Task: estimate the B3LYP-D4/C-PCM with 12 explicit outer waters result for the aqueous species PtCl2(OH)2²⁻ (square-planar geometry, singlet state).
Answer: mean distance from platinum to the coordinated chlorine atoms 2.360 angstrom, average Pt–O distance to the hydroxo ligands 2.040 angstrom, total number of HBs donated to the outer solvating waters 1 and number of HOH···solute hydrogen bonds from the outer waters 8